{"formula": "RbNaZnTe2", "sg": "C2/c", "xc": "HSE", "average distance from the Te site to its 2 nearest neighbors [Å]": 2.709}
{"formula": "C2N4O4Te3", "sg": "C2/c", "xc": "HSE06+D3", "average distance from the Te site to its 2 nearest neighbors [Å]": 1.958}